First-principles data

gaseous GeHEt3⁺, doublet, cation of: triethylgermane
functional: ωB97X-D3(BJ)
lowest Hirshfeld spin population on one ethyl ligand: 0.05
highest Hirshfeld spin population on one ethyl ligand: 0.69